Calculated properties

intermetallic TaCo in P4/mmm, cell parameters taken from TaPd by LDA+SOC → density of states within about 0.2 eV of the Fermi energy 1.394 states/eV per atom, maximum local spin moment 0.003 μ_B
Hf2Ge in I4/mcm, +3% uniaxial strain along [110], other dimensions held by WC → density of states within about 0.2 eV of the Fermi energy 0.433 states/eV per atom